- rhombohedral Ba₃Mo₂O₉ (space group R-3c): r2SCAN energy separation ΔE to the next valence band 0.01 eV
- tetragonal Cs₃TlF₆ (space group I4/mmm): r2SCAN energy separation ΔE to the next valence band 0.41 eV